Within DFT-LDA, YSc2InAlN5 (space group Imm2) (remark: doubtful: it includes the strain energy of another functional's geometry) is found to have an alloy formation enthalpy from the Imm2 parent compounds Sc3InAlN5 and Y3InAlN5 of 5.507 meV/atom.